Simulation summary

We ran DFT-PBEsol on the (110) surface of CoV in Pm-3m (10.1 Å film) and found that its specific surface energy is 2.4 J/m².
When an Y_Cr center in bcc chromium metal (sublattice concentration 1/32) is calculated with DFT-r2SCAN, the substitutional energy is 4.0 eV.
We ran r2SCAN+SOC on P substituting for B in beta-WB in Cmcm (7.14% P) and found that its DOS near EF (about ±0.4 eV) is 0.361 states/eV per atom.
We ran DFT-r2SCAN on the (100) surface of Ag₂GaInSe₂Te₂ in C2 (12.5 Å thin film) and found that its calculated smallest valence-to-conduction band gap at the same k-point is 0.486 eV.
We ran HSE12s+SOC on the (110) surface of Ni₂SnTi in Fm-3m (8.5 Å thin film) (remark: doubtful: it includes the strain energy of another functional's geometry) and found that its specific surface energy is 1.8 J/m².
We ran HISS on the (110) surface of Al₅Rh₄Ti in P4/mmm (8.3 Å thin film) and found that its DOS near EF (about ±0.2 eV) is 0.308 states/eV per atom.
We ran HSEsol on the (11-20) surface of KCrS2 in P-3m1 (5.4 Å film) and found that its calculated energy gap is 1.3 eV.
We ran BEEF-vdW on a neutral Ca_Sn center (8-fold site) in CaMg₄Sn₃ in P4/mmm (supercell of 32 atoms) and found that its DOS near EF (about ±0.4 eV) is 0.365 states/eV per atom.